DFT results

When the ligand transfer F* + SiHCl(CH3)2 → Cl* + SiHF(CH3)2, which hands Cl to a top Si atom (originally bonded to 3 O and 1 F) on amorphous-phase SiO2, θ(F) = 4.1 nm⁻² (1.45 nm² slab cell) is calculated with ωB97M-V//r2SCAN+rVV10 with a CCSD(T) cluster correction (remark: not checked against measurements; one patch of a glass that a learned potential made), the adsorption energy before reaction (negative if bound) is -0.50 eV, the reaction energy from the separated reactants to the separated products is 0.20 eV, the reaction energy before product desorption, relative to the separated reactants is -0.15 eV and the energy to desorb the gaseous product is 0.35 eV. We ran B3LYP-D4/C-PCM with 12 explicit outer waters on [Co(C2H5O7P2)(H2O)4]- in aqueous media (octahedral, quartet, ligand bound by 2 phosphoryl O, protonated at alcohol O and phosphoryl O; ligand, in any protonation state: 1-hydroxyethane-1,1-diphosphonate) and found that its ⟨r(Co–O_phosphoryl)⟩ is 2.128 Å, its average Co–OH₂ bond length is 2.141 Å, its number of solute–outer water hydrogen bonds with the solute as donor is 5 and its number of hydrogen bonds accepted from outer-sphere water molecules is 8. We ran ωB97M-V//ωB97X-D3(BJ) on gaseous CBr (name: bromomethylidyne radical) and found that its C 2p AO contribution to the ionized MO (vertical ionization) is 75 %, its Br 4p AO contribution to the ionized MO (vertical ionization) is 21 % and its r_rms (ionized orbital, vertical ionization) is 1.4 Å. When a lead substitutional on aluminum in wurtzite aluminum nitride in P63mc (q = -1, defect density 1×10²⁰ cm⁻³, without phonon-carrier scattering, orientational average) is calculated with PBEsol (partly with r2SCAN force constants) + T-matrix and Boltzmann transport (remark: the same calculation in r2SCAN missed its lab check on dopants that give free carriers), the lattice thermal conductivity at 300 K with defect scattering from the mass difference only is 110 W/m-K. We ran DFT (r2SCAN) on a Zn atom (bonded to 3 O; 3.97 Å from the defect) at an O vacancy holding one H (charge +1; as H on metal; the missing O was bonded to 2 Ga and 1 Zn; nearest metals Zn at 2.0 Å, Ga at 2.5 Å, Ga at 3.3 Å, In at 3.6 Å and In at 3.7 Å) in low-density amorphous structure of InGaZnO4 at 4.75 grams per cubic centimetre (remark: such values missed their lab check; a learned potential made the glass; includes a lasting rearrangement of the glass) and found that its ⁶⁷Zn C_Q is 49.3 MHz and its η_Q is 0.30. We ran r2SCAN on HSE06 geometries on an yttrium vacancy in cubic yttrium(III) oxide in Ia-3 (charge +2, spin 3/2, on the Y site with 6 O at a mean 2.28 Å, about C2 symmetry, nucleus: Y with 6 O at 2.20 to 2.40 Å, 2.4 Å from the atom with the most spin, mean of 2 alike) (remark: the state is in doubt; the ground state is unsure; the isotropic part lacks core polarization) and found that its isotropic part of the ⁸⁹Y hyperfine tensor is 1.33 MHz and its ⁸⁹Y uniaxial hyperfine constant (A∥ − a_iso)/2 is -0.24 MHz. We ran DD-r2SCAN on the hydrogen-magnesium pair (H_i–Mg_Al) in theta-aluminium oxide (charge-state-specific ground-state geometry) (remark: the pair may not be bound; not checked against measurements) and found that its defect relaxation volume in charge state -2 at E_F = E_VBM is 11.0 Å3, its trace of the relaxation volume tensor for q = -2, E_F at the CBM is -3.5 Å3, its biaxial strain coefficient of the formation energy ((001) plane, tensile strain positive) in charge state -2, Fermi energy at the valence-band maximum is -203 meV/% and its rate of change of formation energy with axial tensile strain, stress applied along [100] only, charge -2, electron chemical potential at the valence band maximum is -75 meV/%. When one Cr atom on a free-standing trigonal-prismatic (1H) WSe2 monolayer missing one Se atom from its upper face (relaxed adsorption geometry, approach from above, periodic sheet of 80 atoms) is calculated with HSE06+rVV10 on r2SCAN+rVV10 geometries, the HOMO energy relative to the vacuum level on the atom's side is -5.01 eV and the LUMO energy relative to the vacuum level on the atom's side is -4.00 eV. When a Si dangling bond (backed by three Si, a centre of the Pb family) near the interface of SiO2 on Si(001) under 1.5% biaxial tension (depth in Si = 0.9 Å, relative to interface 1) is calculated with hybrid DFT (HSE06) (remark: one site in one model; this method missed its lab check), the A_iso(29Si) of the atom with the highest spin population, q = 0 is -274.7 MHz. When the ligand transfer O* + NbCl5 → O-NbCl4* + Cl*, which hands Cl to a top In atom (originally bonded to 5 O) on bare bixbyite In2O3(111) (1.78 nm² cell) is calculated with transition-state theory on RPBE//r2SCAN+rVV10 (remark: not checked against measurements; a higher saddle may lie on the way), the log10 k_ads→TS (s⁻¹) at 150 °C, adsorbed state as reactant is -3.7, the log10 k_ads→TS (s⁻¹) at 250 °C, adsorbed state as reactant is -0.7 and the log10 k_ads→TS (s⁻¹) at 350 °C, adsorbed state as reactant is 1.3. When CHCHCHCO* → CHCHCH* + CO* on Rh(211) is calculated with harmonic transition-state theory on rev-vdW-DF2 (remark: this method missed its lab check on barriers), the log10 of the forward rate coefficient in s⁻¹ at 200 °C is 8.3, the log10 of the forward rate coefficient in s⁻¹ at 300 °C is 9.3, the log10 of the forward rate coefficient in s⁻¹ at 400 °C is 10.0 and the log10 of the backward rate constant in site⁻¹ s⁻¹ at 300 °C and unit coverages is 0.9. We ran r2SCAN + defect scattering theory on chlorine displaced off-center from the ruthenium lattice site in ruthenium monosilicide (RuSi) in Pm-3m (remark: not checked against measurements) and found that its dilute-limit defect resistivity per at.% is 24.4 μΩ cm per at.%.